SevenNet-0 (machine-learned potential) predicts that scandium aluminate (ScAlO₃) (Imma) has a B0 of 210 GPa. In experiments on ScAlO3 (orthorhombic perovskite, Pnma), the bulk modulus is 218 GPa (298 K).
PET-OMat-S (machine-learned potential) gives TaSiC2 (P3m1) an average volume per atom of 12.4 A^3/atom.
GGA-PBEsol gives NbZrN₂ (P6̄m2) ((0001) in-plane biaxial strain of -0.5%) (remark: without LO-TO splitting) a highest optical phonon frequency at Γ of 653 cm^-1.
GGA-PBEsol predicts that Hg2SeTe (P-4m2) (on the lattice of Cd2SeTe) (remark: without LO-TO splitting) has a highest optical phonon frequency at Γ of 159 cm^-1.
r2SCAN+D3(BJ)-ATM gives Au₂LiKS₂ (Amm2) ((001) in-plane biaxial strain of +1.6%) a lowest zone-center optical phonon frequency (negative if imaginary) of -171.9 cm^-1.
rSCAN gives Mo₂SSe₂Te (P3m1) ((0001) in-plane biaxial strain of -1.5%) an electron effective mass of 0.53 m₀.
GGA-PBEsol predicts that NbHfC₂ (P4/mmm) ((001) in-plane biaxial strain of +1.5%) has a lowest zone-center optical phonon frequency (negative if imaginary) of 185.6 cm^-1.
PBE+U gives CsW2CrO7 (P21) a formation energy from the elements of -2.12 eV/atom.
revPBE+D3 predicts that a two-dimensional crystal of SnSb₂Te₄ (+1.5% in-plane biaxial strain) has an electron effective mass of 0.11 m₀.
PBE+SOC predicts that a two-dimensional crystal of tin monosulfide (SnS) has a mh* (harmonic average over directions) of 0.237 m₀.
GGA-PBEsol predicts that CaFe2PbO6 (P4/mmm) has an average DOS within approximately ±0.2 eV of the Fermi level of 0.229 states/eV per atom, a spin polarisation of the electronic states near the Fermi level of -25.16 % and a maximum atom-resolved spin moment of 2.893 Bohr magnetons.
optB88-vdW gives delafossite cuprous aluminate (R3̄m) a computed lowest direct bandgap of 2.886 eV.